Within r2SCAN+rVV10, rhombohedral GdInTe2 in R-3m, No. 166 is found to have a gadolinium 5d occupation number per atom of 1.9, a gadolinium 4f occupation number per atom of 7.1, a band center ε_4f − E_VBM of occupied Gd states of -6.48 eV, an indium 5s occupation number per atom of 1.9, a band center ε_5s − E_VBM of occupied In states of -4.20 eV and an indium 5p occupation number per atom of 1.1.
Within DFT (r2SCAN), Y6ZnSe3S2 in C2/m is found to have an Y 4d partial density of states at the Fermi level per eV per Y atom of 0.51, a Zn 3d partial density of states at the Fermi level per eV per Zn atom of 0.019, a Se 4p partial density of states at the Fermi level per eV per Se atom of 0.080 and a S 3p partial density of states at the Fermi level per eV per S atom of 0.046.
monoclinic NbO2 in C2/m, No. 12 was studied in DFT (r2SCAN), where its modulus of rigidity (G) equals 59.5 GPa, its modulus of elasticity equals 161 GPa, its Poisson's ratio ν equals 0.35, its calculated density equals 5.11 g/cc, its bulk modulus −V(∂P/∂V) equals 179 GPa and its universal anisotropic index equals 0.71. In experiments on NbO2 (I41/a), the density is 5.9 g/cm³ (single crystal, 293 K). In experiments on NbO2 (tetragonal, I41/a), the shear modulus is 97.7 GPa (298 K, Hill average from single-crystal constants, ultrasonic pulse), the Poisson's ratio is 0.319 (296 K, Hill average from single-crystal constants, ultrasonic pulse) and the bulk modulus is 235.8 GPa (298 K, adiabatic, Hill average from single-crystal constants, ultrasonic pulse).
Within DFT (r2SCAN), monoclinic ordered Ta0.5Nb0.5Sb2 in Cm, No. 8 is found to have an electronic DOS at the Fermi energy of 0.11 per eV per atom.